DFT results

Task: estimate the r2SCAN result for tetragonal (P42/nmc) Hf0.5Zr0.5O2 (clamped to the polar phase's (111) plane at -1% biaxial strain, in its own lowest orientation, one quasi-random Hf16Zr16O64 cell) (remark: the same calculation in r2SCAN+rVV10 missed its lab check; functionals disagree widely).
Answer: mean strain-clamped static permittivity, electronic plus ionic 118.4, static permittivity normal to the film at fixed strain, with its fourfold axis at about 55° to the film's normal 200.3, lowest principal low-frequency permittivity at constant strain, electronic plus ionic 17.4, intermediate principal clamped static permittivity ε^S 58.8 and largest principal static εr at constant strain 278.9

Task: estimate the optB88-vdW//rev-vdW-DF2 result for the reaction CH3NCH* → CH2NCH* + H* on Hf/N-terminated HfN(100) (remark: the same calculation in rev-vdW-DF2 missed its lab check; the program warned about an electronic state).
Answer: barrier height from the adsorbed reactant to the transition state 1.17 eV

Task: estimate the r2SCAN on r2SCAN+rVV10 geometries result for an F atom (bonded to C; one of 6 alike) of intact adsorbed hexafluoroacetylacetone (enol) on amorphous InGaZnO4 with 6.9 OH per nm² (coverage 0.86 per nm²) (remark: one small patch, and a learned potential made the glass; the surface is metastable, as it has a lower form; at best metastable, as a reacted form is lower; a bond of the surface opens).
Answer: ground-state q_Bader(F) -0.67 e, Q_Bader of F (final state, incl. core-hole charge) 0.07 e, gain in QTAIM electron population of the adsorbate due to the core hole (exaggerates the charge transfer) 0.17 and range of initial-state F 1s core-level shifts among like atoms (max − min) 0.31 eV

Q: What does harmonic transition-state theory on optB88-vdW//rev-vdW-DF2 give for decomposition of adsorbed Ti(CH3)2 to adsorbed Ti(CH3) and adsorbed CH3 on N/Ti-terminated TiN(100) (remark: the same calculation in rev-vdW-DF2 missed its lab check on barriers)?
A: The 200 °C forward rate constant, log10(k/s⁻¹) is -1.2, the 300 °C forward rate constant, log10(k/s⁻¹) is 1.7, the 400 °C forward rate constant, log10(k/s⁻¹) is 3.7 and the log10 kb (s⁻¹ per site, unit coverages) at 300 °C is 12.3.

Task: estimate the rev-vdW-DF2 result for ML SnS2 atop polar ML CuInP2Se6 ((√3×√3)R30° on (1×1), polar layer strained to fit, with SnS2 on its Cu-bearing face and its dipole pointing toward that face) (remark: not checked against measurements).
Answer: interlayer BE 18.61 meV Å⁻², interlayer distance between facing atomic planes 3.060 angstrom and electrostatic potential step ΔV (upper minus lower vacuum) 0.04 V

Q: What does LAK + Boltzmann transport with a constant mean free path give for tetragonal CsRu2As2 (I4/mmm) (structure optimized with r2SCAN) (remark: not checked against measurements)?
A: The [ρ(B) − ρ(0)]/ρ(0) (orbital, B ⊥ J, mean of three axes, Bλ = 100 T nm) is 1.4 %, the [ρ(B) − ρ(0)]/ρ(0) (orbital, B ⊥ J, mean of three axes, Bλ = 1000 T nm) is 29 %, the three-axis-averaged longitudinal orbital magnetoresistance at Bλ = 100 T·nm is 0.16 % and the three-axis-averaged longitudinal orbital magnetoresistance at Bλ = 1000 T·nm is 2.1 %.

Q: What does RPBE-D3//r2SCAN+rVV10 give for RuCp2 adsorbed on amorphous Si3N4 with 4.3 NH2 and 4.3 NH per nm² (not dissociated, surface concentration 0.86E14 cm-2) (remark: not checked against measurements; one small patch, and a learned potential made the glass; the surface is metastable, as it has a lower form)?
A: The adsorption energy (negative if bound) is -0.80 eV.

Task: estimate the r2SCAN-D4//ωB97X-D3(BJ) result for the gas-phase ion-pair formation e⁻ + TaCl3(OMe) → TaCl2(OMe)⁺ + Cl⁻ + e⁻ (remark: not checked against measurements).
Answer: minimum energy thermochemically required for the reaction at 0 K 7.61 eV

Task: estimate the B2GP-PLYP-D3(BJ)//ωB97X-D3(BJ) result for gaseous AlCl3(PH3) (name: trichloro(phosphine)aluminium) (remark: not checked against measurements).
Answer: ionization energy without geometry relaxation 10.88 eV, adiabatic electron affinity (EA_a) 0.62 eV and E(neutral) − E(anion) at the anion's equilibrium geometry 1.99 eV

Q: What does transition-state theory on rev-vdW-DF2//r2SCAN+rVV10 give for the reaction [C3H7O]* + Hf(NMe2)4 → NMe2* + [C3H7O]Hf(NMe2)3 (Hf(NMe2)4 = tetrakis(dimethylamido)hafnium) at a full inhibitor layer of isopropanol (bound by iPrOH → C3H7O* + ½ H2; 3.8 per nm²), less one molecule per cell, on Ru (0001), bare (1.57 nm² supercell, gas pressure 10 Pa) (remark: not checked against measurements; from a constrained structure, not a true saddle; the top may be a constrained point on the way into the layer; with estimated vibrations)?
A: The log10 of the net rate per site in s⁻¹ at 150 °C, ignoring competing reactions is -6.4, the log10 of the net rate per site in s⁻¹ at 250 °C, ignoring competing reactions is -6.4 and the log10 of the net rate per site in s⁻¹ at 350 °C, ignoring competing reactions is -6.3.

Q: What does RPBE//rev-vdW-DF2 give for L12 NbZn3 (Pm-3m) (remark: not checked against measurements)?
A: The ΔfH at T = 298 K within the harmonic approximation is -0.145 eV atom⁻¹.

Task: estimate the B3LYP-D4/C-PCM with no outer waters result for the uncharged aqueous species [Hf(CH4N2O)(OH)4(H2O)] (octahedral, singlet, ligand bound by 1 carbonyl O; ligand, in any protonation state: urea).
Answer: highest ν_harm 3856 1/cm

Q: What does RPBE give for O at the (3 -4 0)/(2 -11 10) Σ75 asymmetric GB (52.2°) of fcc Ir (most stable arrangement found, 3.61 solute atoms per nm²) (remark: not checked against measurements; the solute changed the boundary's structure)?
A: The segregation energy from its most stable site in bulk Ir, mean per solute atom (negative if bound) is -2.18 eV.

Q: What does r2SCAN-D4//ωB97X-D3(BJ) give for the gas-phase dissociative ionization e⁻ + Ta(OEt)3 → Ta(OEt)2⁺ + OEt + 2 e⁻ (remark: not checked against measurements; a ground state's spin is unsure; a structure keeps a stray imaginary mode)?
A: The minimum energy thermochemically required for the reaction at 0 K is 10.95 eV.

Task: estimate the scalar-relativistic r2SCAN result for an isolated Cl⁰–Ge⁰ atom pair (classical trajectories on the repulsive branch of the lowest potential curve found, Ge impinging on stationary Cl, laboratory impact energy) (remark: not checked against measurements).
Answer: nuclear stopping cross section at 305 eV 473 eV Å², nuclear stopping cross section at 915 eV 818 eV Å², nuclear stopping cross section at 3049 eV 1390 eV Å² and nuclear stopping cross section at 9146 eV 1990 eV Å²

Q: What does PBEsol on HSE06 geometries give for a Ti substitutional on Sn in rutile SnO2 (P42/mnm) (charge +1, spin 1/2, about C2v symmetry, nucleus: Sn with 6 O at 2.05 to 2.10 Å, 4.76 Å from the atom with the most spin) (remark: the isotropic part lacks core polarization)?
A: The Fermi contact term of the ¹¹⁹Sn hyperfine interaction is 27.0 MHz and the anisotropic ¹¹⁹Sn hyperfine coupling constant b (A∥ = a + 2b) is 0.41 MHz.

Task: estimate the r2SCAN result for the complex formed by a C substitutional on Si and a Hf substitutional on Si in alpha-quartz SiO2 (charge 0, C1 symmetry, local vibrational mode: the 4th highest of 5, in a phonon gap) (remark: the structure may be metastable in r2SCAN).
Answer: mode kinetic energy fraction on the defect C 0.26, mode kinetic energy fraction on O at 1.39 Å from the defect's C 0.21, fraction of the mode's kinetic energy on a nearby Si atom (largest contribution among 3 such atoms) 0.15, mode kinetic energy fraction on O at 1.40 Å from the defect's C 0.12, mode kinetic energy fraction on O at 1.42 Å from the defect's C 0.09 and fraction of the mode's kinetic energy on a nearby Si atom (2nd largest contribution among 3 such atoms) 0.05

Q: What does transition-state theory on r2SCAN+rVV10 give for tricarbonyl(trimethylenemethane)ruthenium adsorbed on a full inhibitor layer of butanethiol (bound by BuSH → C4H9S* + ½ H2; 6.1 per nm²) on bare Co(0001) (1.47 nm² cell, gas at 10 Pa) (remark: not checked against measurements; with estimated vibrations)?
A: The log10 of the equilibrium site occupancy (fraction of sites) by the intact molecule at 250 °C, neglecting reactions is -11.4.

Q: What does DD-RSH-CAM give for a B substitutional on C in 4H-SiC (P63mc) (at the 2a Wyckoff position with 4 Si nearest neighbours, average distance 1.89 Å) (remark: a charge may not be stable; this method missed its lab check on levels)?
A: The 0–0 transition energy for electron capture starting from charge state 0 is 2.58 eV, the relaxation energy for electron capture in charge state 0 is 0.41 eV, the mean phonon energy of the q → q − 1 electron-capture transition with q = 0 is 87 meV, the lower-bound estimate of the Huang–Rhys parameter S for electron trapping in charge state 0 is 4.7, the classical barrier height Eb for radiationless electron capture at defect charge 0 is 2.87 eV and the emission peak energy for radiative electron capture in charge state 0 is 2.17 eV.

Q: What does HSE06//r2SCAN+rVV10 give for fluorinated cubic bixbyite In2O3(111), with 3.4 bridging F per nm², after replacing 1.1 O per nm² by 2 F each (surface area of 1.78 nm² per cell)?
A: The highest occupied state of the slab's upper half relative to the vacuum level is -8.08 eV and the conduction band edge of the slab's upper half on the absolute (vacuum) scale is -5.24 eV.

Q: What does HSE06 give for polar orthorhombic (Pca21) ZrO2 with Ga on 3.12% of the cation sites and Nb on 3.12% of the cation sites (stress-free, one quasi-random Zr30GaNbO64 cell) (remark: not checked against measurements)?
A: The Hill average of the bulk modulus, KH is 193 GPa and the shear modulus (Voigt–Reuss–Hill average) is 102 GPa.

Q: What does scalar-relativistic r2SCAN give for an isolated Na⁰–Co⁰ atom pair (lowest-energy electronic state found)?
A: The highest occupied molecular orbital energy at a separation of 1.6 Å is -3.94 eV, the highest occupied molecular orbital energy at a separation of 1.8 Å is -3.61 eV, the highest occupied molecular orbital energy at a separation of 2 Å is -3.27 eV and the highest occupied molecular orbital energy at a separation of 2.2 Å is -3.00 eV.

Q: What does r2SCAN on r2SCAN+rVV10 geometries give for a surface O atom (bonded to Si, and to Zr of the adsorbate; level with the adsorbate-free surface's top heavy atom) beside reacted Zr(NMe2)4 (turned into C8H25N4Zr (with H from the slab, on O)) on Si(100)-(2×1), with one OH and one H on each dimer, and every OH on the same side of the row (coverage 0.85 per nm²) (remark: other products may be lower)?
A: The ground-state q_Bader(O) is -1.50 e and the Q_Bader of O (final state, incl. core-hole charge) is -0.89 e.

Q: What does harmonic transition-state theory on r2SCAN+rVV10//rev-vdW-DF2 give for the reaction Al(C2H5)(EtCp)* → Al(C2H5)* + (EtCp)* on Al/Ni-terminated NiAl(110) (remark: the same calculation in rev-vdW-DF2 missed its lab check on barriers)?
A: The 200 °C forward rate constant, log10(k/s⁻¹) is 9.7, the 300 °C forward rate constant, log10(k/s⁻¹) is 10.2, the 400 °C forward rate constant, log10(k/s⁻¹) is 10.5 and the log10 kb (s⁻¹ per site, unit coverages) at 300 °C is 8.1.

Q: What does rev-vdW-DF2 give for the reaction AlHBr* → AlH* + Br* on Mo(110) (remark: this method missed its lab check; a bond is so stretched that an adsorbate may be little more than its pieces; no saddle, as the path falls straight to the products)?
A: The activation energy along the proposed path, from the adsorbed reactant is 0.00 eV.

Task: estimate the LDA result for rocksalt-structured GaN with 25% of its cation sites taken by Ca and 12.5% by Ta (cell and ions relaxed to zero stress, single Ga30Ca12Ta6N48 SQS cell) (remark: not checked against measurements).
Answer: unit-cell dimension a 4.473 angstrom

Q: What does HSE06 give for a Ge dangling bond (backed by two Si and one Ge) with added F near the interface of SiO2 on relaxed Si0.25Ge0.75(001) (0.9 Å from interface 1 on the Si0.25Ge0.75 side) (remark: one site in one model; the site was built around H, so may be tight; a lower structure may be missing; not checked against measurements)?
A: The binding energy (positive if bound) relative to interstitial F 8.6 Å into the Si0.25Ge0.75 (Fermi level at the VBM of Si0.25Ge0.75) is 2.36 eV, the binding energy (positive if bound) relative to interstitial F 8.6 Å into the Si0.25Ge0.75 (Fermi level at mid-gap of Si0.25Ge0.75) is 1.98 eV and the binding energy (positive if bound) relative to interstitial F 8.6 Å into the Si0.25Ge0.75 (Fermi level at the CBM of Si0.25Ge0.75) is 1.14 eV.

Q: What does LDA give for lanthanum-doped TiO2 anatase (2 La in place of titanium and 1 vacant oxygen site in 24 formula units) (lowest-energy configuration found, zero stress, space group Pmm2, ideal anatase axes a ≤ b) (remark: the same calculation in r2SCAN+rVV10 missed its lab check; the anatase cell is partly reconstructed; the cell is polar, so this may be a frozen ferroelectric's response)?
A: The soft-mode frequency ωs in the a direction is 230 1/cm, the soft-mode frequency along the b axis is 39 1/cm, the soft-mode frequency along the c axis is 301 1/cm, the soft-mode dielectric strength normalised to the sum over all polar phonons (E ∥ a) is 0.16, the fractional soft-mode contribution to ε_ion along b is 0.12 and the Δε_soft/ε_ion along c is 0.21.

Task: estimate the ωB97M-V without VV10//ωB97X-D3(BJ) result for gaseous NbO2Br (name: bromodioxoniobium).
Answer: permanent dipole moment 4.02 D

Task: estimate the PBEsol result for the jump of one host Y atom into a neighboring Y vacancy in YSi (Cmcm) (3.69 Å jump with fractional vector -0.5, -0.22, -0.5) (remark: not checked against measurements).
Answer: energy barrier Eb 2.15 eV

Q: What does HISS give for N_O in amorphous In-Ga-Zn-O (In:Ga:Zn = 2:1:3) (in place of an O atom that was bonded to two Zn (1.98, 2.08 Å) and two In (2.17, 2.22 Å)) (remark: a learned potential made the glass; not checked against measurements, and a related check on crystals missed; a single hole may be bound too weakly; one site in one model)?
A: The correlation energy U including structural relaxation is 0.51 eV.

Q: What does r2SCAN give for a Gd substitutional on Hf in t-HfO2 (remark: this charge state isn't settled)?
A: The dNN(Gd–O) at q = +1 is 2.20 angstrom and the off-center distance of the Gd dopant, charge state +1 is 0.05 angstrom.